crystal & space group & case & theory & remark & result \\
\hline
tetragonal Hf1 O8 Si2 Sn1 & I-4m2 & ε$_{biax}$ = -1.2% in the (001) plane & HSE06@PBE & - & calculated smallest direct gap 4.561 eV \\
half-Heusler YPtBi & - & +1.6% [001] uniaxial strain, lateral dimensions fixed & MACE-MPA-0+D3(BJ) (machine-learned potential) & - & energy relative to the unstrained cell 2.919 meV/atom; uniaxial stress, positive in tension 2.321 GPa \\
Mo4S3Te5 & Pm & - & DFT-r2SCAN & doubtful: it includes the strain energy of another functional's geometry & formation energy -0.46 eV per atom \\
hexagonal Mo1 S4 Zr1 & P-6m2 & -1.6% [0001] uniaxial strain & GFN1-xTB (tight binding) & doubtful: it relaxed to a cell whose proportions differ from the given one's by over 8% & volume 19.2 Å³ per atom \\
CoCuAl3 & P3m1 & +1% biaxial strain in the (11-20) plane & EAM (force field) & - & energy relative to the unstrained cell 0.548 meV/atom; mean in-plane stress, positive in tension 0.514 GPa \\
rhombohedral Li1 O1 Sb1 Se1 & R3m & - & SevenNet-0 (machine-learned potential) & - & volume 17.4 Å³ per atom \\
cubic Ca3 Cl3 N1 & Pm-3m & - & PET-MAD-S 1.6+D3(BJ) (machine-learned potential) & - & volume 21.8 Å³ per atom \\
rhombohedral Ag1 La1 O2 & R-3m & +1% [0001] uniaxial strain & PET-OMAD-S (machine-learned potential) & - & lowest optical phonon at the zone centre (negative if imaginary) 76.07 cm⁻¹ \\